Calculated properties

When In4GeS3 [I4/mmm] is calculated with r2SCAN meta-GGA, the DOS near EF (about ±0.2 eV) is 0.254 states/eV per atom.

When Pb2Te5 [C2/m, No. 12] (at the lattice parameters of Sn2Te5) is calculated with WC (remark: doubtful: it relaxed to a cell whose proportions differ from the given one's by over 8%), the DOS near EF (about ±0.2 eV) is 0.386 states/eV per atom.

When Li2PtIn [F-43m] is calculated with DFT (PBEsol), the DOS near EF (about ±0.2 eV) is 0.353 states/eV per atom, the average Fermi velocity is 8.788 10⁵ m/s, the shear modulus (VRH average) is 24.43 GPa, the VRH Young's modulus is 66.71 GPa, the stiffness matrix element C11 is 93.28 GPa and the stiffness matrix element C12 is 77.00 GPa.

When TaPd8 [I4/mmm, No. 139] is calculated with DFT (PBEsol), the DOS near EF (about ±0.2 eV) is 0.784 states/eV per atom, the shear modulus (VRH average) is 75.68 GPa, the VRH Young's modulus is 203.3 GPa, the stiffness matrix element C11 is 342.7 GPa, the stiffness matrix element C12 is 120.5 GPa and the stiffness matrix element C13 is 185.9 GPa.

We ran DFT-LDA on Hf5Se3S [Cm, No. 8] and found that its DOS near EF (about ±0.2 eV) is 0.474 states/eV per atom.

When InGeP [P6_3mc, No. 186] is calculated with DFT (PBEsol), the DOS near EF (about ±0.2 eV) is 0.426 states/eV per atom.

When EuPd [Cmcm, No. 63] is calculated with r2SCAN meta-GGA (remark: doubtful: the average over energy may be far from the value at the Fermi level itself, and can even change the other way), the DOS near EF (about ±0.2 eV) is 3.029 states/eV per atom.

We ran r2SCAN+rVV10 on C11b Cr2Al [I4/mmm] (+2% uniaxial strain along [100], other dimensions held) and found that its DOS near EF (about ±0.2 eV) is 0.791 states/eV per atom, its average Fermi velocity is 2.962 10⁵ m/s, its E(ε) − E(0) is 5.659 meV/atom and its axial stress under uniaxial loading (tensile positive) is 7.131 GPa.

When CdSnS [P3m1, No. 156] (under biaxial strain of +1.2% in the (0001) plane) is calculated with r2SCAN meta-GGA, the DOS near EF (about ±0.2 eV) is 0.311 states/eV per atom, the average Fermi velocity is 7.021 10⁵ m/s, the E(ε) − E(0) is 0.797 meV/atom and the average in-plane normal stress (+ tensile, − compressive) is 0.518 GPa.

We ran LDA (VWN) on TiNb2Mo [Immm, No. 71] and found that its DOS near EF (about ±0.2 eV) is 1.236 states/eV per atom and its average Fermi velocity is 3.748 10⁵ m/s.

When Cs2AgPbBr5Cl [I4mm, No. 107] is calculated with DFT-LDA, the DOS near EF (about ±0.2 eV) is 0.128 states/eV per atom.

When CaSnS3 [Pm-3m] (at 12 GPa) is calculated with vdW-DF-cx, the DOS near EF (about ±0.2 eV) is 0.362 states/eV per atom, the shear modulus (VRH average) is 38.10 GPa, the VRH Young's modulus is 102.4 GPa, the stiffness matrix element C11 is 223.4 GPa, the stiffness matrix element C12 is 51.76 GPa and the stiffness matrix element C44 is 20.56 GPa.

When SnHfMoS6 [P3m1, No. 156] is calculated with optB86b-vdW, the DOS near EF (about ±0.2 eV) is 0.212 states/eV per atom.

We ran DFT (PBEsol) on perovskite-type Mn4C (uniaxial strain ε = +1.2% along [001]) (remark: doubtful) and found that its DOS near EF (about ±0.2 eV) is 0.800 states/eV per atom, its spin polarization near EF is 46.11 %, its largest on-site spin moment is 3.153 μ_B, its magnetocrystalline anisotropy energy (positive for an easy axis) is -0.006 meV/atom, its MAE per unit volume (positive for easy-axis anisotropy) is -0.089 MJ/m³ and its orbital magnetic moment of the most magnetic element is 0.020 μ_B.

When PoCl2 [Fm-3m] is calculated with DFT-LDA, the DOS near EF (about ±0.2 eV) is 1.001 states/eV per atom, the average Fermi velocity is 4.750 10⁵ m/s and the total energy with respect to the P4/mmm structure is 141.3 meV/atom.

We ran optPBE-vdW on Y3ZrIr2Rh2 [P4mm, No. 99] and found that its DOS near EF (about ±0.2 eV) is 0.505 states/eV per atom.

We ran DFT (PBEsol) on Ag9Cu [C2/m, No. 12] (uniaxial strain ε = -1% along [001]) and found that its DOS near EF (about ±0.2 eV) is 0.254 states/eV per atom, its E(ε) − E(0) is 0.540 meV/atom and its axial stress under uniaxial loading (tensile positive) is -0.996 GPa.

We ran r2SCAN meta-GGA on TaTiMoPd [P4mm, No. 99] ([100], [001] shear strain component = +4.5%) and found that its DOS near EF (about ±0.2 eV) is 0.729 states/eV per atom, its average Fermi velocity is 3.576 10⁵ m/s, its E(ε) − E(0) is 5.536 meV/atom and its τ_shear is 2.515 GPa.

We ran DFT-LDA on CrPt5 [P4/mmm, No. 123] and found that its DOS near EF (about ±0.2 eV) is 1.272 states/eV per atom and its largest on-site spin moment is 0.000 μ_B.

When epsilon-Au3In ([010], [100] shear strain component = +2.25%) is calculated with r2SCAN meta-GGA, the DOS near EF (about ±0.2 eV) is 0.292 states/eV per atom, the E(ε) − E(0) is 1.053 meV/atom and the τ_shear is 0.737 GPa.

We ran v2-sregTM on ordered Zr0.5Ti0.5Te2 [P2/m, No. 10] (remark: doubtful) and found that its DOS near EF (about ±0.2 eV) is 0.333 states/eV per atom.

When Nb4Mo3Ni2 [P-3m1, No. 164] is calculated with optB86b-vdW, the DOS near EF (about ±0.2 eV) is 1.145 states/eV per atom.

When Pd6NiAl2 [Fmmm] is calculated with OFR2, the DOS near EF (about ±0.2 eV) is 0.607 states/eV per atom.

When CoAl6Ge2 [P-6, No. 174] is calculated with DFT-LDA, the DOS near EF (about ±0.2 eV) is 0.312 states/eV per atom.

When Ba2IrNiZn6 [R-3m, No. 166] is calculated with DFT (PBEsol), the DOS near EF (about ±0.2 eV) is 0.454 states/eV per atom.

When ordered Hf0.5Ti0.5S1.5Se0.5 [Pm, No. 6] is calculated with rev-vdW-DF2, the DOS near EF (about ±0.2 eV) is 0.090 states/eV per atom.

When CrB-type NbB (uniaxial strain ε = +2% along [100]) is calculated with DFT-LDA, the DOS near EF (about ±0.2 eV) is 0.246 states/eV per atom and the average Fermi velocity is 5.720 10⁵ m/s.

When TiZrTaSe6 [P3m1, No. 156] (biaxially strained by +3% in the (0001) plane, cell otherwise fixed) is calculated with GAM, the DOS near EF (about ±0.2 eV) is 0.458 states/eV per atom.

We ran r2SCAN meta-GGA on Y2Pt6Al [C2/m] (+1.5% biaxial strain in the (001) plane, other dimensions held) and found that its DOS near EF (about ±0.2 eV) is 0.417 states/eV per atom and its average in-plane normal stress (+ tensile, − compressive) is 5.696 GPa.

When CeCoGeH [P4/nmm] (-2.4% biaxial strain in the (110) plane) is calculated with SCAN (remark: doubtful: the average over energy may be far from the value at the Fermi level itself, and can even change the other way), the DOS near EF (about ±0.2 eV) is 1.259 states/eV per atom.

When Zn2ScPd3 [P4/mmm] is calculated with r2SCAN meta-GGA, the DOS near EF (about ±0.2 eV) is 0.306 states/eV per atom.

We ran DFT-LDA on Ce4Pt3Au [Pmm2] (on the lattice of La4Pt3Au) and found that its DOS near EF (about ±0.2 eV) is 4.238 states/eV per atom, its spin polarization near EF is 66.15 % and its largest on-site spin moment is 0.600 μ_B.